Computed values

compound  space group  case  theory  remark  result
CaNiIr  Imma  -  GGA-PBEsol  -  modulus of rigidity (G) 65 GPa; Young's modulus E 169 GPa
(010)-oriented triclinic Sr4CdSn11O16 surface  No. 1  -  r²SCAN  -  surface energy 0.45 J m-2
Cu4BeSi2S7  Cc  (010) surface, slab: large  the study of adsorption in HSE06+D4 (starting from r²SCAN's structures)  at this coverage  H adsorption energy (HSE06+D4) -0.08 eV
MgB2C2  R-3c  (0001) surface  r²SCAN  may be polar  surface energy 1.36 J m-2
monoclinic LaY7O12  No. 15  -  r²SCAN  -  calculated bandgap energy 4.61 eV
rhombohedral RuPt  No. 166  -  OFR2  -  formation enthalpy 0.09 eV per atom
hexagonal Cd(OH)Cl  No. 186  -  HSE  -  calculated bandgap energy 4.06 eV
orthorhombic Cs2Cu2ThS4  No. 58  -  HSE  -  net magnetization 0.00 μB per atom